r2SCAN+rVV10 run on bare GaAs(110), etch step *GaF + HF(g) → *GaF-F + H (on 1 As) (HF splitting its H-F bond; once the site has reacted with 1 HF), 1.35 nm² cell (remark: the saddle covers only a later part of the step; charges from the smooth valence density) finished: net Bader charge on the atoms originating from the gas at the transition state = -0.39 e
LAK on r2SCAN geometries run on amorphous InGaZnO_x (In/Ga/Zn molar ratio 1/4/1), O atom (bonded to 1 In, 1 Ga and 2 Zn; 3.37 Å from the defect) at an O vacancy (charge +2; the missing O was bonded to 2 Ga and 1 Zn; nearest metals Ga at 1.9 Å, Zn at 2.1 Å, Ga at 2.6 Å, Ga at 3.4 Å and Ga at 3.4 Å) (remark: such values missed their lab check; a learned potential made the glass; includes a lasting rearrangement of the glass) finished: ¹⁷O quadrupolar coupling constant C_Q = 5.13 MHz